First-principles data

| Crystal | Case | Theory | Remark | Harmonic-oscillator adsorption free energy at 10 Pa, 200 °C [eV] | Harmonic-oscillator adsorption free energy at 10 Pa, 300 °C [eV] | Harmonic-oscillator adsorption free energy at 10 Pa, 400 °C [eV] |
|---|---|---|---|---|---|---|
| HCN_ads on rhodium (100) | - | optB88-vdW//rev-vdW-DF2 | the same calculation in rev-vdW-DF2 missed its lab check on binding energies | -0.84 | -0.58 | -0.32 |
| Al(N(CH3)2)2(Me-amd) adsorbed on Al/Cu-terminated θ-CuAl2(101) | Me-amd: N,N'-dimethylacetamidinate | optB88-vdW//rev-vdW-DF2 | the same calculation in rev-vdW-DF2 missed its lab check on binding energies | -0.50 | -0.13 | 0.24 |
| RuCp2 adsorbed on Al/Ru-terminated RuAl(110) | - | optB88-vdW//rev-vdW-DF2 | the same calculation in rev-vdW-DF2 missed its lab check on binding energies | 0.34 | 0.59 | 0.84 |
| Ni(CH2CHCH2)2 adsorbed on Al-terminated Ni2Al3(10-11) | - | rev-vdW-DF2 | this method missed its lab check on binding energies; some starts fell apart, so it may be short-lived | -2.06 | -1.80 | -1.54 |